Computed values

Crystal	Symmetry	System	Theory	Remark	Result
Nb7Mo	I4/mmm, No. 139	-	HSEsol	-	volume 17.1 Å³ per atom
Ag3RhCo6	P3m1, No. 156	using the Ir3RhCo6 cell parameters	HSE06 hybrid DFT	-	density of states within about 0.2 eV of the Fermi level 0.320 states/eV per atom; spin polarisation near the Fermi level -21.44 %; largest spin moment on one atom 2.276 μB
BaTiP2	R-3m	on the lattice of BaHfP2	r2SCAN+SOC	-	density of states within about 0.2 eV of the Fermi level 0.212 states/eV per atom; mean Fermi velocity 4.359 10⁵ m/s
LiAgGe2	P-6m2	-	MACE-MPA-0 (machine-learned potential)	without LO-TO splitting	top optical phonon 362 cm⁻¹